First-principles data

When the (0001) surface of V3B8 (space group P6/mmm) is calculated with DFT-PBEsol, the WF is 6.40 eV.
We ran DFT-r2SCAN on an Os4Sc2TaZr(103) slab (space group P4/mmm, No. 123) and found that its WF is 3.55 eV.
When an Al10Mg4Zn7(10-11) slab (space group P-3, No. 147) is calculated with DFT-r2SCAN, the WF is 4.01 eV.
We ran DFT-r2SCAN on the (001) surface of Th2U2Hf5P10 (space group P-1) and found that its WF is 3.74 eV.
When a SiTi3(30-31) slab (space group P63/mmc, No. 194) is calculated with DFT-r2SCAN, the WF is 4.05 eV.
We ran DFT-r2SCAN on a Ga2GeZr(151) slab (space group Cmcm, No. 63) and found that its WF is 4.04 eV.
When a Hf3Mg3N5O3Sc2(110) slab (space group P4/mmm, No. 123) is calculated with DFT-r2SCAN, the WF is 1.69 eV.
When an IrSiZr(101) slab (space group Pnma, No. 62) is calculated with DFT-PBEsol, the WF is 3.73 eV.